B3 beryllium monosulfide, -2% [110] uniaxial strain by r²SCAN -> minimum optical phonon frequency ω$_{min}$ at the Γ point (imaginary modes negative) 557.3 cm-1, lattice thermal conductivity at room temperature, averaged over x, y and z 155.5 W/m·K, mean κ$_{lat}$ of the monoisotopic crystal at room temperature 169.5 W/m·K